DFT results

Crystal & Symmetry & Theory & Mean atomic volume [Å3/atom] \\
\hline
K2HfAs2O6 & R-3m & r2SCAN meta-GGA & 15.6 \\
NbOCl2 & C2 & vdW-DF-cx & 20.5 \\
Rb3LuGe3O9 & P63/mmc & r2SCAN meta-GGA & 18.9 \\
Cs11Lu5W12O49 & R3m & r2SCAN meta-GGA & 20.2 \\
SmPdP & P63/mmc & r2SCAN meta-GGA & 19.6 \\
Pd2AgH2 & I4/mmm & r2SCAN meta-GGA & 10.4 \\
LaAgSiS4 & I-4 & r²SCAN+rVV10 & 22.0 \\
IrTeCl & P42/mmc & r²SCAN+rVV10 & 25.5 \\